{"formula": "AgAu4ZnAl2", "sg": "R-3m", "xc": "r²SCAN", "field gradient Vzz (Ag) [×10²¹ V/m²]": 0.81, "field gradient's asymmetry (Ag)": 0.00, "field gradient Vzz (Zn) [×10²¹ V/m²]": -0.96, "field gradient's asymmetry (Zn)": 0.00, "quadrupole coupling size (Zn) [MHz]": 2.84, "highest NQR line (Zn) [MHz]": 0.853}
{"formula": "Ba1 In2 Mg1 Sn1", "sg": "Imm2", "xc": "r²SCAN", "quadrupole coupling size (Mg) [MHz]": 4.37, "highest NQR line (Mg) [MHz]": 1.29, "field gradient Vzz (Sn) [×10²¹ V/m²]": -16.3, "field gradient's asymmetry (Sn)": 0.14}
{"formula": "Cl4 Gd1 H2 Tm1", "sg": "P-6m2", "xc": "r²SCAN+rVV10", "formation energy [eV per atom]": -2.10}
{"formula": "η6-Cu₅Sn₄", "sg": "C2", "xc": "r²SCAN", "states at Fermi level with spin-orbit coupling [per eV per atom]": 0.32}
{"formula": "Y4InSnN2", "sg": "P-6m2", "xc": "r²SCAN", "field gradient Vzz (In) [×10²¹ V/m²]": -31.4, "field gradient's asymmetry (In)": 0.00, "quadrupole coupling size (In) [MHz]": 585, "highest NQR line (In) [MHz]": 97.6, "field gradient Vzz (Sn) [×10²¹ V/m²]": -35.8, "field gradient's asymmetry (Sn)": 0.00}
{"formula": "In1 Te2 Ti1", "sg": "R3m", "xc": "r²SCAN+rVV10", "mean Bader basin volume (In) [Å³]": 27.7, "mean Bader basin volume (Ti) [Å³]": 11.8, "mean Bader basin volume (Te) [Å³]": 35.3}
{"formula": "TlPbBr3", "sg": "R3c", "xc": "r²SCAN+rVV10", "energy above hull [meV/atom]": 60, "cohesive energy [eV/atom]": 2.95, "density [g/cm³]": 5.82, "formation energy with spin-orbit coupling [eV/atom]": -0.881}
{"formula": "Al3 Ni2 Sr1", "sg": "Cmcm", "xc": "r²SCAN", "resistivity times mean free path along worst axis [×10⁻¹⁶ Ω m²]": 23.9}
{"formula": "As1 La2 Pt6", "sg": "C2/m", "xc": "r²SCAN", "mean Bader charge (La) [e]": 1.66, "mean Bader charge (Pt) [e]": -0.57, "mean Bader charge (As) [e]": 0.11}
{"formula": "Sr3Pd3Ag", "sg": "Cmcm", "xc": "r²SCAN", "states at the Fermi level [per eV per atom]": 0.39}
{"formula": "C₆H₄ClIO₂S", "sg": "P2₁/c", "xc": "r²SCAN+rVV10", "mean Bader charge (C) [e]": -0.07, "mean Bader charge (H) [e]": 0.10, "mean Bader charge (O) [e]": -1.34, "mean Bader charge (S) [e]": 2.76, "mean Bader charge (I) [e]": 0.22, "mean Bader charge (Cl) [e]": -0.27}
{"formula": "Ba2 Cr1 Se4", "sg": "Pnma", "xc": "r²SCAN+rVV10", "effective density of valence states at 300 K [per cm³]": 2.2e+19, "distance to the next valence band of its spin [eV]": 0.00, "distance to the valence top of the other spin [eV]": 0.67}
{"formula": "Pd3 Rb2 S4", "sg": "Fddd", "xc": "HSE06", "calculated band gap [eV]": 2.30}
{"formula": "Ce1 O1 Sb1 Zn1", "sg": "P4/nmm", "xc": "HSE06", "calculated band gap [eV]": 0.62}
{"formula": "Sc2HfCu4Si4", "sg": "Immm", "xc": "r²SCAN", "reflectance (450 nm) [%]": 49, "reflectance (550 nm) [%]": 51, "reflectance (633 nm) [%]": 47, "reflectance (650 nm) [%]": 46}
{"formula": "Ba2 Hf1 Te5 Zn1", "sg": "Cmc2₁", "xc": "r²SCAN+rVV10", "mean Bader charge (Ba) [e]": 1.40, "mean Bader charge (Zn) [e]": 0.56, "mean Bader charge (Hf) [e]": 1.89, "mean Bader charge (Te) [e]": -1.05}